Calculated properties

1. C2 S1 Si1 Ti4(11-20) [P-6m2, hexagonal], 7.7 Å thick layer: PBEsol calculated E_gap 0.0 eV
2. Ag5Al [P-3m1], (10-10) surface, 10.0 Å film: PBEsol average DOS within approximately ±0.2 eV of the Fermi level 0.294 states/eV per atom
3. Co1 Mn1 Si2 [P4/mmm, tetragonal], neutral Co_Mn, 32-atom supercell: r2SCAN average outward displacement of the defect's nearest neighbors 0.021 Å, max. displacement of host atoms 0.044 Å
4. Au1 Cu4 Rh1 [F-43m, cubic], neutral V_Rh, 24-atom supercell, referenced to the pure elements: r2SCAN defect formation enthalpy ΔH_f 1.0 eV